[r2SCAN + Landauer transport] F at the Σ9 symmetric tilt GB in fcc Rh with boundary plane (221) and tilt axis [1-10], substituted for Rh, areal solute concentration 2.31 atoms/nm² (remark: this method missed its lab check on pure metals' clean boundaries; may not be converged): ΔRA relative to the clean boundary = 0.051 fΩ m², resistance-area product = 0.455 fΩ m², mean electron reflectivity = 50.7 %, Landauer–Büttiker conductance per unit area = 1.113 ×10¹⁵ S/m²
[HSE06] baddeleyite (zirconium oxide), complex formed by C at the O position and C at the O position, lowest-energy structure taken separately for each charge (remark: the supercell may bias an open shell's anisotropy; a charge isn't stable at this strain; not checked against measurements): hydrostatic strain-induced shift in formation energy for charge state q = +1 at ΔV/V = +1.5%, with EF at the valence band maximum = -56 meV
[LAK on r2SCAN geometries] amorphous InGaZnO4 (a-InGaZnO4), Zn atom (bonded to 3 O; 2.84 Å from the defect) at interstitial H (charge +1; as a hydroxyl; nearest metals In at 2.6 Å, Ga at 2.7 Å, Zn at 2.7 Å, Zn at 2.8 Å and Ga at 3.0 Å) (remark: such values missed their lab check; a learned potential made the glass): zinc-67 quadrupolar coupling C_Q = 56.6 MHz
[r2SCAN+rVV10] SiHCl3 adsorbed on bare C54-TiSi2(001), coverage 0.64 per nm², intact (remark: the thin slab distorts; the surface is metastable, as it has a lower form; at best metastable, as a reacted form is lower in r2SCAN+rVV10): shortest Cl_ads–Ti_surf bond distance = 2.75 angstrom, largest change in silicon-chlorine bond length on adsorption = 0.042 angstrom, largest change in silicon-hydrogen bond length on adsorption = -0.003 angstrom
[ωB97M-V/C-PCM//B3LYP-D4] aqueous etch step in which H2O, aided by the H2PO4⁻ ion, breaks the Si-O bond of the SiO2 model cluster Si(OSiH3)2(OH)-OSiH3, with 3 extra explicit water molecules and 1 M etchant, via an associative route other than the lowest route identified (remark: this method missed its lab check): ΔG‡ at 25 °C (maximum rise in G from the reactants or any prior minimum) = 54.6 kJ mol⁻¹
[r2SCAN] amorphous Ga-Zn-O with Ga:Zn = 1:5, Zn atom (bonded to 4 O; to 3 O without the defect; 3.63 Å from the defect) at an O vacancy holding one H (charge -1; as H on metal; the missing O was bonded to 4 Zn; nearest metals Zn at 1.8 Å, Zn at 1.8 Å, Zn at 2.2 Å, Zn at 2.7 Å and Zn at 3.3 Å) (remark: such values missed their lab check; a learned potential made the glass; metals trap two of the electrons, and in HSE06 such forms are almost never as stable as charge +1): zinc-67 quadrupolar coupling C_Q = 21.8 MHz, electric-field-gradient (EFG) asymmetry η = 0.14
[rev-vdW-DF2//r2SCAN+rVV10] iridium (111) surface, bare before adsorption, with 7.9 × 10¹⁴ Cl atoms/cm² adsorbed, removal of one surface atom as IrCl3(g), 0.76 nm² supercell (remark: not checked against measurements; an upper bound): removal energy at the easiest site found, with any ligands taken from the surface = 6.34 eV
[r2SCAN] amorphous indium gallium zinc oxide with an atomic ratio of In:Ga:Zn = 2:3:1, O atom (neighbours Ga at 1.88 Å (which has 4 O), Zn at 2.12 Å (4 O), In at 2.19 Å (5 O), In at 2.25 Å (4 O); 3.18 Å from the defect) at an O vacancy (charge +1; the missing O was bonded to 2 In and 1 Ga; nearest metals In at 2.3 Å, In at 2.4 Å, Ga at 2.9 Å, In at 3.0 Å and Zn at 3.4 Å) (remark: not checked against measurements; a learned potential made the glass; it may ionize in a larger cell; this form is never the stable one in HSE06): A_iso(¹⁷O) = -99.0 MHz, ¹⁷O hyperfine coupling Axx (smallest-magnitude principal value) = -89.0 MHz, ¹⁷O hyperfine principal value (intermediate in magnitude) = -89.0 MHz, principal value of A(¹⁷O) with the largest magnitude = -120 MHz
[PBEsol ΔSCF on r2SCAN+rVV10 geometries] bare CoSi2(111), ending in a Si-Co-Si trilayer, surface Co atom (bonded to 7 Si, and to Al of the adsorbate; 0.6 Å below the adsorbate-free surface's top heavy atom; one of 3 alike) beside reacted AlEt3 (split into C2H5Al (on Co and Si) and 2 × C2H5 (on Si)), coverage 0.91 per nm² (remark: its lab check passed, but had no case like this; its calibration, in a metal, may not carry over; other products may be lower): cobalt 2p3/2 electron binding energy below the Fermi level after calibration against a single experimental peak = 778.28 eV
[r2SCAN+rVV10] H2O precursor or reactant on an unpassivated monoclinic HfO2(001) surface, undissociated, 0.95 molecules/nm² (remark: the surface is metastable, as it has a lower form; at best metastable, as a reacted form is lower in r2SCAN+rVV10): adsorption energy, negative when adsorption is favourable = -1.64 eV
[r2SCAN ΔSCF] amorphous HfO2 between Ti3AlC(001) electrodes, Ti atom (bonded to 1 C at 2.06 Å, 1 O at 2.42 Å, 2 Al at 2.65 to 2.85 Å and 1 Hf at 2.84 Å; in the electrode's outer plane) in a stack (remark: atoms' shifts narrowly missed their lab check; one small model of the interface; the stack's own moments are left out): Ti 2p3/2 CEBE (zero at EF, scale calibrated to one measured line) = 453.99 eV, Ti 2p binding energy shift relative to the average peak position in the electrode interior = -0.24 eV
[HSE06] zinc-blende gallium monophosphide (space group F-43m), vacancy on the Ga sublattice, charge 0, spin 3/2, about Td symmetry, nucleus: Ga with 4 P at 2.36 Å, 5.95 Å from the atom with the most spin, mean of 12 alike: net spin within the atom's Voronoi cell = 0.000 electrons
[r2SCAN] Al substituting for Si at the (211) twin boundary in C11b MoSi2, substituting on the most open Si site, one solute atom per 0.85 nm² (remark: not checked against measurements): E_seg relative to a substitutional site in bulk MoSi2 (negative if bound) = -0.67 eV
[rev-vdW-DF2] the reaction CHC* → C2* + H* on Ru(0001) precovered with 7.9 CO per nm², 1.02 nm² cell: length of the breaking C-H bond in the transition state = 1.46 angstrom, magnitude of the TS imaginary frequency with the slab atoms held fixed = 994 1/cm, Q_ads^TS (Bader, net) = -0.80 e, ZPE difference between transition state and initial state = -0.18 eV
[r2SCAN] amorphous In-Zn oxide (In:Zn = 1:1), O atom (bonded to 2 In and 1 Zn; 2.89 Å from the defect) at an O vacancy (charge +2; the missing O was bonded to 3 In and 1 Zn; nearest metals In at 2.1 Å, Zn at 2.5 Å, In at 2.6 Å, In at 2.6 Å and In at 3.5 Å) (remark: such values missed their lab check; a learned potential made the glass; includes a lasting rearrangement of the glass): ¹⁷O quadrupolar coupling constant C_Q = 5.80 MHz, electric-field-gradient (EFG) asymmetry η = 0.44
[r2SCAN on HSE06 geometries] β-Si3N4 (space group P63/m), interstitial Au, charge -2, spin 1/2, about Cs symmetry, nucleus: Au with 4 Si at 2.54 to 2.68 Å and 7 N at 2.65 to 2.88 Å, part of the defect, 2.68 Å from the atom with the most spin (remark: transition-metal guests' couplings missed their lab check; this charge is never the stable one): isotropic HFCC of gold-197 = 246 MHz, ¹⁹⁷Au anisotropic hyperfine coupling b (A∥ = a + 2b) = 2.46 MHz
[HSE06] near-interface Si dangling bond with three Si back-bonds at Al2O3/Si(001), interface 1 (Al2O3 on the upper Si(001) face), 0.9 Å into the Si (remark: one site in one model): total spin magnetisation in charge state -1 = 0.00 μ_B, shortest bond length of the Si atom, to Si, charge state -1 = 2.315 angstrom, partial charge of the silicon atom from intrinsic atomic orbitals, charge state -1 = -0.22 e
[RPBE//rev-vdW-DF2] H-transfer step from adsorbed CH2C(O)CHCHCH to the Mo(110) surface, CH2C(O)CHCHCH* → CH2C(O)CHCCH* + H*: forward barrier Ea,fwd, referenced to the adsorbed reactant = 0.60 eV
[r2SCAN+rVV10 with HSE06 band edges] 2H-WS2 (space group P63/mmc), Cu on W's site, in the growth that favours it most, with chemical potentials relative to the elements of -0.49 eV for Cu and -2.59 eV for W (remark: not checked against measurements): charge-state +1 formation energy (EF at the VB maximum) = 3.67 eV, charge-state 0 formation energy (EF at the VB maximum) = 3.58 eV, charge-state -1 formation energy (EF at the VB maximum) = 4.21 eV, formation energy for EF in the middle of the band gap = 3.42 eV
[ωB97X-D3(BJ)] gaseous SiEt3⁺, singlet, cation of: triethylsilicon: Si Hirshfeld charge = 0.67 e, Hirshfeld partial charge of each Et group = 0.11 e
[HSE06 on r2SCAN geometries] amorphous In-Ga-Zn oxide (In:Ga:Zn = 2:1:3), Zn atom (bonded to 4 O at 1.91 to 2.02 Å), defect-free, quenched sample 2 (remark: such values missed their lab check; a learned potential made the glass; the sign means little, as η is near 1): zinc-67 quadrupolar coupling C_Q = -13.3 MHz
[transition-state theory on r2SCAN+rVV10] isolated Ta adatom on Cu(110) (remark: this method missed its lab check on barriers; the adatom is metastable, as it's lower once it enters or rearranges the surface; the prefactor is assumed, and may be tenfold off; only a scale, as the barrier is under 3 kT): Γex per path for adatom exchange with a surface atom at 250 °C = 2.3e+11 s⁻¹, Γex per path for adatom exchange with a surface atom at 400 °C = 4.1e+11 s⁻¹
[r2SCAN+rVV10] HfF4(100), top Hf atom (originally bonded to 6 F) carrying 1 PMe3, 1.52 nm² cell: Bader charge on Hf = 2.81 e, sum of the Bader charges of the ligands = 0.27 e, Δz(Hf), outward positive = 0.07 angstrom, shortest surface bond of the Hf atom = 2.07 angstrom, number of bonds anchoring the hafnium atom to the surface that remain = 5
[PBE0-D4//rev-vdW-DF2] solid Ni(C12H28NP2STe)2 (C12H28NP2STe has SMILES CC(C)P(=S)(N=P([Te-])(C(C)C)C(C)C)C(C)C), molecular crystal in the P-1 structure, primitive cell of 1 formula unit (remark: the same calculation in rev-vdW-DF2 missed its lab check on differences between like compounds): ΔE_sub (static, no vibrations) = 200.3 kJ mol⁻¹, solid-to-gas enthalpy change at 298 K = 197.5 kJ mol⁻¹, D4 London dispersion contribution to the sublimation energy (no vibrations) = 221.3 kJ mol⁻¹
[HSE06 ΔSCF] HfO2/SiO2 on Si0.75Ge0.25(001) strained to Si, Si atom (bonded to 2 Si at 2.39 to 2.45 Å and 1 Ge at 2.46 Å; 0.0 Å from the defect's centre; 0.1 Å into the Si0.75Ge0.25 from the Si0.75Ge0.25/SiO2 interface at the channel's upper face) at a Si dangling bond (backed by two Si and one Ge) (charge -1; 0.1 Å into the Si0.75Ge0.25 from the Si0.75Ge0.25/SiO2 interface at the channel's upper face) in a stack (remark: atoms' shifts narrowly missed their lab check; one small model of the interface; the alloy is an ordered stand-in; the frozen core made Si's shifts 12% too large in test molecules): Si 2p core-level shift relative to the mean binding energy inside defect-free Si0.75Ge0.25 = -1.17 eV
[TASK] N vacancy near the interface of pseudomorphic Al0.25Ga0.75N on GaN(0001), 4.1 Å into the Al0.25Ga0.75N from interface 2, the N face, (000-1), of GaN against Al0.25Ga0.75N, at a site bonded to 1 Al + 3 Ga (remark: one site in one model; the same calculation in HSE06 missed its lab check): U_eff = E(q+1) + E(q−1) − 2E(q) at q = +2 = -0.18 eV, U_eff = E(q+1) + E(q−1) − 2E(q) at q = +1 = 2.90 eV, U_eff = E(q+1) + E(q−1) − 2E(q) at q = 0 = 0.17 eV
[ωB97M-V//ωB97X-D3(BJ)] gas-phase dissociation SiMeF⁺ → SiMe⁺ + F (remark: not checked against measurements): dissociation energy at 0 K = 4.38 eV
[PBEsol on rescaled r2SCAN geometries] PtAl (space group P213), free-standing 1.09 nm diameter [111] nanowire, 54 atoms per repeat, as Al27Pt27 (remark: partly reconstructed from the ideal cut): N(EF) = 0.478 states/(eV atom)
[r2SCAN+rVV10] bare RuAl(110), Cl atom (bonded to Al and 2 Ru of the surface) of reacted MoCl5 (split into Cl4Mo (on Al and Ru) and Cl (on Al and Ru)), coverage 1.00 per nm² (remark: other products may be lower): r(Cl_ads–Al_surf) = 2.34 angstrom, smallest r(Cl–Ru) to a substrate atom = 2.48 angstrom, Cl-Ru bond length to surface (max) = 2.50 angstrom, height along the surface normal, measured from the adsorbate-free slab's topmost heavy atom = 1.9 angstrom
[LC-ωPBE-D3(BJ)/SMD//B3LYP-D4 with no outer waters] aqueous conversion of [CeF(H2O)7]³⁺ (square antiprismatic, singlet) to [CeF(H2O)8]³⁺ (tricapped trigonal prismatic, singlet), any H2O consumed or released counted as liquid water (remark: not checked against measurements): ΔG° at 25 °C = 11.0 kJ mol⁻¹
[r2SCAN with spin–orbit coupling] Ni2 Ta1 Te3 (space group P2_1/m), crystal structure from r2SCAN, cell edges b, a, c in order of increasing length (remark: without dispersion, so weakly bound layers or chains may lie too far apart): ρ0λ from the directionally averaged conductivity in the constant-mean-free-path approximation = 47.4 ×10⁻¹⁶ Ω m²
[r2SCAN+rVV10] P42/nmc tetragonal ZrO2 containing 12.5% aluminum and 6.25% tungsten on the metal sites, cell and ions relaxed to zero stress, single Zr26Al4W2O64 SQS cell (remark: not checked against measurements; the tetragonal cell is distorted, and is tetragonal only on average): average ion-clamped dielectric constant ε∞ = 4.94